Calculated properties

Mn2NiBe3 (P63/mmc), double counting: fixed, kelvin: 600 | PBEsol+DMFT at 600 K with a fixed double counting | DMFT magnetic-ion character of the band-edge states (lesser of the two edge values, 0 if there is no gap or a broad band defines it): 0.0 %
LaCoSi (#129), double counting: fixed, kelvin: 600 | PBEsol+DMFT at 600 K with a fixed double counting | DMFT magnetic-ion character of the band-edge states (lesser of the two edge values, 0 if there is no gap or a broad band defines it): 0.0 %
KNi₄Se₃ (#123), double counting: fixed, kelvin: 600 | PBEsol+DMFT at 600 K with a fixed double counting | DMFT magnetic-ion character of the band-edge states (lesser of the two edge values, 0 if there is no gap or a broad band defines it): 0.0 %
ZnAl₄TcS₈ (#31), u: 6.0, double counting: following, kelvin: 600 | PBEsol+DMFT at 600 K with U = 6 eV | DMFT magnetic-ion character of the band-edge states (lesser of the two edge values, 0 if there is no gap or a broad band defines it): 78 %
NbMnP (#62), double counting: fixed, kelvin: 600 | PBEsol+DMFT at 600 K with a fixed double counting | DMFT magnetic-ion character of the band-edge states (lesser of the two edge values, 0 if there is no gap or a broad band defines it): 0.0 % | site-averaged persistent magnetic moment μ_Mn in DMFT: 1.4 Bohr magnetons
MnWO₄ (#216), double counting: following, kelvin: 600 | PBEsol+DMFT at 600 K | DMFT magnetic-ion character of the band-edge states (lesser of the two edge values, 0 if there is no gap or a broad band defines it): 2 % | site-averaged persistent magnetic moment μ_Mn in DMFT: 4.8 Bohr magnetons
KTiAs (#129), double counting: fixed, kelvin: 600 | PBEsol+DMFT at 600 K with a fixed double counting | DMFT magnetic-ion character of the band-edge states (lesser of the two edge values, 0 if there is no gap or a broad band defines it): 0.0 %
LaCoO₃ (#2), double counting: fixed, kelvin: 1200 | PBEsol+DMFT at 1200 K with a fixed double counting | DMFT magnetic-ion character of the band-edge states (lesser of the two edge values, 0 if there is no gap or a broad band defines it): 0.0 %
RbCo₅In₆ (#191), double counting: fixed, kelvin: 600 | PBEsol+DMFT at 600 K with a fixed double counting | DMFT magnetic-ion character of the band-edge states (lesser of the two edge values, 0 if there is no gap or a broad band defines it): 0.0 %
MnPt2Zn (P4/mmm), double counting: fixed, kelvin: 600 | PBEsol+DMFT at 600 K with a fixed double counting | DMFT magnetic-ion character of the band-edge states (lesser of the two edge values, 0 if there is no gap or a broad band defines it): 0.0 %
Cs₂Co₂O₅ (#166), double counting: fixed, kelvin: 600 | PBEsol+DMFT at 600 K with a fixed double counting | DMFT magnetic-ion character of the band-edge states (lesser of the two edge values, 0 if there is no gap or a broad band defines it): 0.0 %
BeMnF4 (I41/a), double counting: following, kelvin: 600 | PBEsol+DMFT at 600 K | DMFT magnetic-ion character of the band-edge states (lesser of the two edge values, 0 if there is no gap or a broad band defines it): 0.0 % | site-averaged persistent magnetic moment μ_Mn in DMFT: 4.9 Bohr magnetons